Task: estimate the PBE+rVV10L result for CeNiSi2 (space group #63) (biaxial ε∥ = -2%, (001) plane).
Answer: N(E) within ~0.2 eV of EF 1.047 states/eV per atom